| Crystal | System | Functional | Remark | Carbon-hydrogen distance in the activated complex (bond being broken) [angstrom] | Magnitude of the imaginary frequency at the transition state in the rigid-slab approximation [cm^-1] | net QTAIM charge on the adsorbate in the transition state [e] | ΔZPE‡ (forward) [eV] |
|---|---|---|---|---|---|---|---|
| the reaction CH3CH2CH2CH2* → CH3CH2CHCH2* + H* on Ir(111) | - | rev-vdW-DF2 | - | 1.51 | 709 | 0.03 | -0.10 |
| elementary step CH₃CH₂C* + * → CH₃CHC* + H* on Rh(211) | - | rev-vdW-DF2 | - | 1.62 | 839 | -0.26 | -0.15 |
| the reaction CH3C(O)2CHC(CH2)O* → CH3C(O)2CHC(CH)O* + H* on Ru(10-11) | - | rev-vdW-DF2 | - | 1.61 | 885 | -1.77 | -0.19 |
| reaction cyclo[CH2CH2CH2CH2CH]* → cyclo[CH2CH2CH2CHCH]* + H* on Si-terminated TiSi(210) (axes b < c < a) | - | rev-vdW-DF2 | - | 1.58 | 817 | -0.47 | -0.16 |
| surface decomposition of CH₃CCH* to CH₂CCH* + H* on the Si termination of TaSi₂(101̄2) | - | rev-vdW-DF2 | - | 1.66 | 736 | -1.99 | -0.17 |
| HCO* → CO* + H* on Ru/Si-terminated RuSi(110) with the CsCl structure | - | rev-vdW-DF2 | the saddle is mainly another motion than the bond's breaking | 1.15 | 301 | -0.19 | -0.07 |
| reaction CH₃CH(CH₃)O(a) → CH₃C(CH₃)O(a) + H(a) on Al-terminated γ-TiAl(110) | - | rev-vdW-DF2 | - | 1.59 | 1064 | -1.64 | -0.18 |
| N(CH₃)₂(ads) → CH₃NCH₂(ads) + H(ads) on ε-TaN(101̄1) (N termination) | - | rev-vdW-DF2 | - | 1.78 | 267 | -0.63 | -0.15 |
| surface reaction CH₃(a) → CH₂(a) + H(a) on Mo(110) with CH₃ preadsorbed at 7.1 nm⁻² | A = 1.12 nm² | rev-vdW-DF2 | - | 1.58 | 1036 | -0.76 | -0.15 |
| the reaction TiCp2* → Ti(cyclo[CCHCHCHCH])(Cp)* + H* on Al-terminated Al3Ti(110) | - | rev-vdW-DF2 | the barrier may be too low, as DFT didn't follow the whole path | 1.36 | 465 | -0.86 | -0.16 |
| dissociation of adsorbed C₂H₅ into adsorbed CH₃CH and H on the Al/Ir-terminated IrAl(110) surface | - | rev-vdW-DF2 | - | 1.56 | 672 | -0.25 | -0.15 |
| the reaction CH3C(CH2)N* → CH2C(CH2)N* + H* on Al-terminated θ-CuAl2(001) | - | rev-vdW-DF2 | the surface itself rearranges | 1.76 | 529 | -2.50 | -0.18 |
| the reaction Ir(Cp)* → Ir(cyclo[CCHCHCHCH])* + H* on Si-terminated IrSi(011) (axes b < a < c) | - | rev-vdW-DF2 | - | 1.49 | 679 | -0.55 | -0.16 |
| surface decomposition of CH₃CCH* to CH₂CCH* + H* on the Al termination of RuAl(100) | - | rev-vdW-DF2 | - | 1.82 | 684 | -2.19 | -0.19 |
| the reaction CCCHCC* → CCCCC* + H* on Al/Co-terminated CoAl(110) | - | rev-vdW-DF2 | - | 1.61 | 1242 | -2.26 | -0.19 |
| reaction acac* → CH3C(O)CHC(CH2)O* + H* on Ni/Si-terminated NiSi(010) (axes b < a < c) | acac: acetylacetonate | rev-vdW-DF2 | - | 1.65 | 913 | -2.30 | -0.16 |